According to r²SCAN, a neutral Pd vacancy (next to 2 In, 8 Pd and 2 W) in InPd6W (space group P4/mmm) (32-atom cell) has a density of states within about 0.4 eV of the Fermi level of 0.627 states/eV per atom.